When a substitutional Al impurity at the Ge site (site 2 of 2) in ordered Ge$_{0.75}$Si$_{0.25}$O$_2$ (C2, No. 5) (1 out of 6) is calculated with PET-OMat-S (machine-learned potential), the substitution energy is -1.1 eV.
We ran DFT-PBEsol on Be$_2$GaTi$_3$ (P-3m1, No. 164) and found that its mean density of states in a window of roughly ±0.4 eV centred on E$_F$ is 0.676 states/eV per atom and its energy of mixing ΔE$_{mix}$ (reference states: BeTi and GaTi, both in space group Pm-3m) is 3.658 meV per atom.
When hcp ruthenium(0001) surface (17.0 Å thick) is calculated with DFT-PBEsol, the mean density of states in a window of roughly ±0.2 eV centred on E$_F$ is 0.967 states/eV per atom.
We ran DFT-PBE on InSn$_3$ (I4/mmm, No. 139) and found that its mean density of states in a window of roughly ±0.4 eV centred on E$_F$ is 0.490 states/eV per atom and its Γ-point frequency of the computational cell's topmost phonon branch is 103.2 cm⁻¹.